With GGA-PBE, we obtain for LaGdFeGe2 in C2/m a crystallographic density Dx of 7.43 g/cm^3, a cohesive energy (E_coh) of 4.68 eV per atom and a N(EF) of 0.81 per eV per atom.